Calculated properties

Within ωB97X-D3(BJ), gaseous styrene⁺ (doublet, cation of: styrene) is found to have a Hirshfeld spin pop. per CH group (max) of 0.24 and a Hirshfeld atomic spin population of the C with no bonded H neighbors of 0.15.
gaseous α-terpinene⁺ (doublet, cation of: 1-isopropyl-4-methyl-1,3-cyclohexadiene) was studied in ωB97X-D3(BJ), where its Hirshfeld spin pop. per CH group (max) equals 0.13 and its Hirshfeld spin density on each CH2 group equals 0.06.